DFT results

Compound	Space group	System	Functional	Remark	Result
amorphous InGaZnO4	-	H atom (of a hydroxyl; nearest O at 0.980 and 1.81 Å; its O has Zn at 1.96 Å (which has 4 O), Ga at 2.01 Å (4 O)) at interstitial H (charge -1; as a hydroxyl; nearest metals Ga at 2.6 Å, Zn at 2.6 Å, Zn at 2.7 Å, In at 3.0 Å and Ga at 3.2 Å)	r2SCAN	such values missed their lab check, which had only other elements; a learned potential made the glass; it may ionize in a larger cell; metals trap two of the electrons, and in HSE06 such forms are almost never as stable as charge +1; includes a lasting rearrangement of the glass	quadrupole coupling C_Q of ²H 0.244 MHz; field-gradient asymmetry η 0.07
amorphous SiO2 film surface with an areal OH density of 4.1/nm²	-	tricarbonyl(cycloheptatriene)molybdenum adsorbed on a full inhibitor layer of butylphosphonic acid (bound by BuPO3H2 + OH* → PC4H10O3* + H2O; 3.4 per nm²), 1.45 nm² cell, gas at 10 Pa	transition-state theory on optB88-vdW//r2SCAN+rVV10	not checked against measurements; one patch of a glass that a learned potential made; the slab has a lower form; with estimated vibrations	log10 of the equilibrium fractional coverage by the intact molecule, ignoring reactions (250 °C) -6.5
glassy Al2O3	-	reaction Al-O + H2O → Al-OH + H-O of one molecule with one Al-O bond, at one 1.79 Å bond picked as typical, with the attacked Al bonded to 4 O, and the leaving O to 3 Al at angles of 125° and 134° to the bond	PBE0-D3(BJ) on r2SCAN+rVV10 geometries	the same calculation in r2SCAN+rVV10 missed its lab check on reaction energies; a learned potential made the glass; other bonds change too; the search is unsure in glasses with a metal; the attacked bond doesn't fully break	reaction energy (from the free gas and the empty glass, negative if favourable) 0.44 eV
5-atom molybdenum nucleus on the clean ZrN(100) surface	-	lowest form found, unreacted with the surface	r2SCAN+rVV10	this method missed its lab check	binding energy per atom against isolated adatoms (positive if bound) 1.47 eV; energy to detach one atom as an isolated adatom 1.51 eV; energy per atom relative to the bulk metal 1.82 eV; binding energy per atom against free atoms (positive if bound) 4.17 eV; energy to split into adsorbed clusters of 3 and 2 atoms 2.76 eV
amorphous In-Ga-Zn-O (In:Ga:Zn = 1:3:2)	-	O atom (neighbours Ga at 1.82 Å (which has 4 O), Ga at 1.92 Å (4 O), Zn at 1.99 Å (4 O)), defect-free, quenched sample 5	HSE06 ΔSCF on r2SCAN geometries	not checked against measurements; a learned potential made the glass	core-level O 1s binding-energy shift (relative to its element's mean in the defect-free film) -0.39 eV
bare TiN(100)	-	O atom (bonded to H and C; donating an H bond to N) of intact adsorbed HCOOH, coverage 0.86 per nm²	r2SCAN on r2SCAN+rVV10 geometries	at best metastable, as a reacted form is lower	Bader charge of O (ground state) -1.24 e; Bader charge of O (with the core hole, counting its charge) -0.76 e; adsorbate's gain of Bader electrons with the core hole (which overstates the charge transfer) 0.75
Rh	Fm-3m	jump of one solute Ta atom into a neighboring Rh vacancy, 2.69 Å jump with fractional vector 0, 0.5, 0.5	LAK + a wind-force scattering model	the same calculation in r2SCAN missed its lab check; its sign is often wrong in transition metals	electron-wind coefficient K, the wind's effective charge times the resistivity (negative if pushed along the electron flow) (current along the jump) 88 μΩ cm
hexagonal Ru	P63/mmc, no. 194	substitutional sodium (Na_Ru)	r2SCAN	not checked against measurements	solution energy (against bulk Na) 3.11 eV
bare Ir(111)	-	surface Ir atom (bonded to 9 Ir, and to C of the adsorbate; 0.1 Å above the adsorbate-free surface's top heavy atom; one of 3 alike) beside the adsorbed product of the step Pt(MeCp)Me3 → Pt(MeCp)Me2* + Me*, coverage 0.98 per nm²	r2SCAN on r2SCAN+rVV10 geometries	the product may have lower forms	Bader charge of Ir (ground state) 0.07 e; Bader charge of Ir (with the core hole, counting its charge) -0.11 e
P_Ni substitutional defect at the Σ9 (221)[1-10] symmetric tilt GB in NiAl (CsCl type)	-	one solute atom per 0.74 nm²	RPBE	not checked against measurements; the cut leaves faces that lie above the crystal's plain ones	Rice-Wang change in the work of separation per solute atom (negative if embrittling) (solute at its most stable site on either fracture surface) -1.87 eV
gaseous Hf(MeCp)(NMe2)	-	name: (dimethylamido)(methylcyclopentadienyl)hafnium	ωB97X-D3(BJ)	a ground state's spin is unsure	shortest Hf-C distance (center to ligand) 2.523 Å; longest Hf-C distance (center to ligand) 2.557 Å; Hf-N distance 2.041 Å; MeCp-Hf-N angle 180 degrees
the gas-phase dissociation MoCl5(NHtBu)⁻ (in loosely held pieces) → MoCl5⁻ + NHtBu	-	-	ωB97M-V//ωB97X-D3(BJ)	not checked against measurements; far from the other functionals	dissociation energy at 0 K 2.16 eV
orthorhombic TiSi	Pnma, no. 62	germanium incorporated on the silicon sublattice (Ge_Si)	RPBE	not checked against measurements	formation energy relative to that of Ge's most stable site (extreme Ti-rich limit, where a native defect costs no energy) 0.00 eV; formation energy relative to that of Ge's most stable site (extreme Si-rich limit, where a native defect costs no energy) 0.30 eV; formation energy relative to that of Ge's most stable site (chemical potentials midway between their two extremes) 0.00 eV
aqueous conversion of [Hf(NO3)(OH)(H2O)5]²⁺ (dodecahedral, singlet, ligand bound by 2 O) to [Hf(NO3)(OH)(H2O)6]²⁺ (tricapped trigonal prismatic, singlet, ligand bound by 2 O)	-	balanced by liquid water; ligand, in any protonation state: nitrate	PBE0-D3(BJ)/SMD//B3LYP-D4 with no outer waters	not checked against measurements	standard Gibbs energy change at 25 °C 20.4 kJ/mol
splitting of adsorbed SiH3Cl into adsorbed SiH2Cl and one hydrogen adatom on the silicon-terminated (210) face of HfSi (axis lengths b < c < a)	-	-	rev-vdW-DF2	not checked against measurements	reaction energy (each species adsorbed separately) 0.01 eV
nitrogen incorporated in place of oxygen in an amorphous Ga-Zn-O network (Ga-to-Zn ratio of 1 to 5)	-	at an O site originally bonded to Ga at 1.82 Å, Zn at 1.94 Å, Zn at 2.07 Å, Zn at 2.11 Å	HSE06	a learned potential made the glass; not checked against measurements, and a related check on crystals missed; one site in one model; includes a lasting rearrangement of the glass	transition level above valence band (+1/-1) 1.65 eV
OH⁻ formation from gaseous Mn(OH)(CO)3 by electron-induced ion-pair dissociation, leaving Mn(CO)3⁺	-	-	r2SCAN-D4//ωB97X-D3(BJ)	not checked against measurements	thermochemical threshold energy at 0 K 10.09 eV
single-layer SnS sheet with the SnS-type lattice	-	at -1% biaxial strain, relaxed from a polar start	r2SCAN+rVV10	not checked against measurements	2D stress along the armchair axis (positive if tensile) -0.32 N/m; 2D stress along the zigzag axis (positive if tensile) -0.58 N/m
polar Pca2₁ Hf0.5Zr0.5O2 containing Gd on 12.5% of cation sites together with compensating O-site vacancies on 3.12% of O sites	-	stress-free, one quasi-random Hf14Zr14Gd4O62 cell	r2SCAN+rVV10	-	density 8.139 g/cm³; effective polar phonon frequency 286 cm-1
GaN	-	scandium–hydrogen complex (Sc_Ga–H_i), charge +1, Cs symmetry	RPBE at r2SCAN's lattice	-	bond length H-N (at the defect) 1.030 Å; distance H···N (to the nearest acceptor that the defect's H faces) 2.218 Å
surface reaction AlH* ⟶ Al* + H* on the Al/Rh-terminated RhAl(110) slab	-	-	optB88-vdW//rev-vdW-DF2	this method puts whole depositions too far uphill	reaction energy (each species adsorbed separately) 0.04 eV
conversion of Mo(NH)Cl3* and H* to Mo(NH)Cl2* and HCl* on the mixed Mo–N termination of β-Mo2N(001)	-	-	RPBE//rev-vdW-DF2	this method puts whole depositions too far uphill; the program warned about an electronic state	reaction energy (each species adsorbed separately) 1.99 eV
solid Zr2(C8H14NO2)2(OiPr)6 (C8H14NO2 has SMILES COCCN=C(C)C=C(C)[O-])	-	molecular crystal, space group P-1, 1 formula unit per primitive cell	rev-vdW-DF2	-	mean Zr-O bond length 2.096 Å; mean Zr-N bond length 2.328 Å; mean bridged Zr-Zr distance 3.603 Å; shortest intermolecular C-H contact 2.70 Å; shortest intermolecular H-H contact 2.22 Å; shortest intermolecular O-H contact 2.61 Å
cerium-doped tetragonal-phase ZrO2 (P42/nmc), doping level 6.25% of cation sites	-	clamped to the polar phase's (001) plane at -3% biaxial strain, in its own lowest orientation, one quasi-random Zr30Ce2O64 cell	r2SCAN+rVV10	-	mean Bader charge of Ce 2.41 e; mean Bader charge of Zr 2.69 e; mean Bader charge of O -1.34 e
Mo(110) with 5.4 Cl/nm² on the terrace	-	etch step *MoO2 + *Cl → MoO2Cl(g) (the Mo is an adatom, and takes Cl from the terrace), 1.12 nm² cell	rev-vdW-DF2//r2SCAN+rVV10	not checked against measurements; the initial surface has a lower form	reaction energy (to the adsorbed product in its lowest form found) -0.22 eV
monoclinic HfO2, space group P21/c, doped with nickel (9.38% of cation sites) and containing 4.69% compensating oxygen vacancies	-	stress-free, one quasi-random Hf29Ni3O61 cell	HSE06 on r2SCAN+rVV10 geometries	not checked against measurements	calculated band gap (counting any defect levels) 4.26 eV
lone Fe atom on a substrate-free pristine hexagonal bilayer SiO2 membrane	-	-	r2SCAN+rVV10	this method missed its lab check	binding energy (at its deepest site, against the free atom, positive if bound) 0.21 eV; energy relative to the free atom (at the transition state for passing through) 0.19 eV; energy relative to bulk Fe (at its deepest site) 4.67 eV; energy relative to bulk Fe (at the transition state for passing through) 5.08 eV
gaseous (CF3)2CO	-	name: hexafluoroacetone	r2SCAN-D4//ωB97X-D3(BJ)	not checked against measurements	vertical electron affinity 0.64 eV; anion vertical detachment energy 2.21 eV
gaseous MoCl5(AsH3)	-	name: (arsine)pentachloromolybdenum	PBE0-D3(BJ)//ωB97X-D3(BJ)	not checked against measurements	vertical ionization energy 8.74 eV; adiabatic ionization energy (the cation is in loosely held pieces) 8.08 eV; vertical electron affinity 3.50 eV; adiabatic electron affinity 3.89 eV; anion vertical detachment energy 4.05 eV
TiAl	P4/mmm	slip by 1/2[1-10] on (111), under 2% compressive biaxial strain in the plane	PBEsol on r2SCAN geometries	not checked against measurements	unstable stacking fault energy (relaxed only along the normal) 905 mJ/m²
HF on Si-terminated hexagonal MoSi2(10-11)	-	-	rev-vdW-DF2	-	zero-point energy change on adsorption 0.03 eV; net Bader charge on the adsorbate -0.08 e; work function change on adsorption (one adsorbate per 1.07 nm²) 0.42 eV; highest harmonic wavenumber of the adsorbate 3563 cm-1
gaseous Ru(OMe)2⁺	-	cation of: dimethoxoruthenium	ωB97M-V//ωB97X-D3(BJ)	a ground state's spin is unsure	ground-state spin multiplicity 2